DFT results

ordered Rb$_{0.5}$Cs$_{0.5}$Au$_2$As$_{0.75}$P$_{0.25}$ (C222, No. 21)
functional: PBEsol
lowest photon energy hν with α ≥ 10 μm⁻¹: 1.143 eV
spectral reflectance at 589 nm: 43.86 %
589 nm extinction coefficient: 2.347
refractive index at 193 nm: 1.488
193 nm extinction coefficient: 1.182

Ba2MgRuO6 (Fm-3m), Mo substituting for Ru, 1 in 4
functional: HSE06
remark: not the ground state
ΔE$_{sub}$: -5.88 eV

Ti$_2$GaN MAX phase
functional: HSE12s
N(E) within ~0.4 eV of E$_F$: 0.320 states/eV per atom

rock salt niobium monocarbide, $\mathrm{Ru_{Nb}}$ defect, 1 out of 16
functional: MACE-MPA-0 (machine-learned potential)
ΔE$_{sub}$: 3.01 eV

TiMoC, (11-20) film, about 8 Å thick, with Al for the outermost Ti
functional: HSE06
N(E) within ~0.2 eV of E$_F$: 0.475 states/eV per atom

Sb2SSe2 (Cm)
functional: LDA
volume per atom: 24.6 A^3/atom

In5Al3PSb7 (Pm)
functional: HSE06
calculated max. energy gap near E$_F$: 0.493 eV
calculated electronic gap between occupied and empty levels: 0.493 eV

RbScHgBr6 (P312), (11-20) surface, 3.5 Å film
functional: HSE06
calculated band gap E$_g$: 4.33 eV

Sc$_2$NiGa (P4/mmm, No. 123)
functional: PET-OMat-S (machine-learned potential)
bulk modulus K: 92 GPa

IrPt$_2$S$_6$ (C2/m, No. 12)
functional: HISS
N(E) within ~0.4 eV of E$_F$: 0.281 states/eV per atom

rock salt tin arsenide, $\mathrm{V_{As}}^{0}$ defect, 32-atom simulation cell
functional: r2SCAN
average outward displacement of the defect's nearest neighbors: 0.044 Å
maximum host-atom displacement: 0.044 Å

V$_3$Au$_2$ (I4/mmm, No. 139), $\mathrm{v_{V}}^{0}$ defect (8-fold site), Au-rich limit, 25-atom supercell
functional: vdW-DF-C09
remark: doubtful: it includes the strain energy of another functional's geometry
E$_{form}$: 2.71 eV